First-principles data

Formula & Space group & System & Functional & Remark & Result \\
\hline
Ti3Rh & Fm-3m & - & HSEsol & not the ground state & lowest zone-center optical phonon frequency (negative if imaginary) 189.4 cm⁻¹ \\
SiGe3N4O2 & P1 & - & GGA-PBEsol & - & transverse wave speed cT in a polycrystalline solid 4.017 km/s; elastic Debye temperature θD 556.4 K \\
ordered Mg0.75Zn0.25O & Pm-3m & +2% biaxial strain in the (001) plane, other dimensions held & r²SCAN & - & average nearest-neighbour interatomic distance 2.109 Å; shortest O–neighbor distance in the first coordination shell 2.109 Å; longest O bond length in the first coordination shell 2.151 Å \\
rhombohedral Al4C3 & - & +1% biaxial strain in the (10-10) plane & TASK & - & calculated smallest direct gap 2.696 eV \\
Ta2Pt & I4/mcm & - & WC & - & calculated band-gap energy 0.0 eV \\
Sn3Ge3Se2Te4 & Cm & - & r²SCAN & - & E_form -0.2 eV/atom \\
Na2Li2CaP2 & R-3m & -1.6% uniaxial strain along [1-100] & GGA-PBEsol & doubtful & average high-frequency dielectric constant 7.804; orientationally averaged refractive index in the long-wavelength limit 2.794 \\
LiAg3I4 & I-42m & +2% biaxial strain in the (001) plane & r²SCAN & - & (001) out-of-plane strain -3.268 % \\
rock-salt TiC & - & +0.5% uniaxial strain along [110] & GFN1-xTB (tight binding) & - & lowest zone-center optical phonon frequency (negative if imaginary) 372.2 cm⁻¹ \\
ordered GaP0.2As0.6Sb0.2 & R3m & - & HISS & - & calculated smallest direct gap 0.946 eV \\
WZrS2Se2 & P3m1 & - & optB88-vdW & - & lowest zone-center optical phonon frequency (negative if imaginary) 21.67 cm⁻¹ \\
ordered NbW0.5Mo0.5C2 & Cm & - & r²SCAN & - & lattice parameter along the a axis 7.635 Å; lattice constant b 2.982 Å; length of lattice vector c 7.747 Å; mass density 9.721 g/cm³; average nearest-neighbour interatomic distance 2.195 Å; β (conventional cell) 95.71 ° \\
ordered Mg0.25Zn0.5Cd0.25S0.75Se0.25 & Cm & - & PET-OMAD-S (machine-learned potential) & - & E_form -0.9 eV/atom \\
Hf3TiRh2 & P4mm & -1.5% biaxial strain in the (001) plane & r²SCAN & - & V/N 18 Å³ per atom \\
Ti3In & I4/mmm & - & vdW-DF & doubtful: it includes the strain energy of another functional's geometry & ΔE relative to Pm-3m -8.38 meV atom⁻¹ \\
Y3ZnNiCuAl3 & P-6 & - & optB86b-vdW & - & calculated band-gap energy 0.0 eV \\